[r2SCAN+SOC] BaPdGa6 (P4/mmm), neutral Ga-on-Pd antisite, 32-atom cell, from the pure elements: defect formation energy = 1.2 eV
[HSE06 hybrid DFT] Ta₂Mo (P3̄m1, trigonal), Ta_Mo× center, 36-atom supercell, Ta-rich conditions (remark: doubtful: it includes the strain energy of another functional's geometry): defect formation energy = -0.1 eV
[MACE-MPA-0 (machine-learned potential)] MgCe2Si2 (P4/mbm), neutral Si-on-Mg antisite, 30-atom cell, from the pure elements: defect formation energy = 0.1 eV
[r2SCAN meta-GGA] In₇GaSb₈ (Pmm2, orthorhombic), Hᵢ× center, 32 atoms per supercell, pure elements as reference (remark: doubtful): defect formation energy = 1.2 eV
[DFT (PBEsol)] galena (PbS) (Fm3̄m, cubic), Liᵢ× center, 32-atom supercell, Pb-rich conditions: defect formation energy = -0.4 eV
[DFT (PBEsol)] Cd₈Se₃Te₅ (Cm, monoclinic), v_Cd× center (site 4 of 5), 32 atoms per supercell, pure elements as reference: defect formation energy = 2.6 eV
[TM] In₃GaAl₂Sb₆ (P2, monoclinic), v_Sb× center (next to 1 Al, 1 Ga and 2 In), 24 atoms per supercell, pure elements as reference (remark: doubtful: it includes the strain energy of another functional's geometry): defect formation energy = 2.5 eV
[r2SCAN meta-GGA] W₂GaSi₃ (P4mm, tetragonal), v_W× center (next to 1 Ga and 9 Si), 24 atoms per supercell, pure elements as reference: defect formation energy = 3.7 eV
[PET-OMAD-S (machine-learned potential)] CaPt₄Au₈ (C2/m, monoclinic), Auᵢ× center, 26 atoms per supercell, pure elements as reference: defect formation energy = 1.8 eV
[SevenNet-l3i5 (machine-learned potential)] BaMgO₂ (P3₁21, trigonal), v_O× center, 36 atoms per supercell, pure elements as reference: defect formation energy = 5.8 eV
[r2SCAN+rVV10] La₆Sn₂Te₃S (P1̄, triclinic), Sn_Te× center (site 1 of 2), 36 atoms per supercell, pure elements as reference (remark: doubtful: it includes the strain energy of another functional's geometry): defect formation energy = 2.0 eV
[r2SCAN meta-GGA] BaSrZn₂ (R3m, rhombohedral), Znᵢ× center, 28 atoms per supercell, pure elements as reference: defect formation energy = 0.0 eV